Calculated properties

electron-impact ion-pair formation from gas-phase YOBr giving YBr⁺ and O⁻; CCSD(T)//ωB97X-D3(BJ) (remark: not checked against measurements); reaction threshold energy from thermochemistry at 0 K 11.83 eV
gas-phase dissociative electron attachment e⁻ + Cu(acac)2 → Cu(acac) + acac⁻, acac: acetylacetonato; B2GP-PLYP-D3(BJ)//ωB97X-D3(BJ) (remark: not checked against measurements); reaction threshold energy from thermochemistry at 0 K -0.18 eV
the gas-phase ion-pair formation e⁻ + Ir(C5Me5)(CO) → Ir(CO)⁻ + C5Me5⁺ + e⁻; r²SCAN-D4//ωB97X-D3(BJ) (remark: not checked against measurements; a ground state's spin is unsure); reaction threshold energy from thermochemistry at 0 K 8.65 eV
gas-phase dissociative electron attachment e⁻ + TaCl(OEt) → Ta(OEt)⁻ + Cl; ωB97M-V//ωB97X-D3(BJ) (remark: not checked against measurements; a ground state's spin is unsure; spin-contaminated); reaction threshold energy from thermochemistry at 0 K 5.14 eV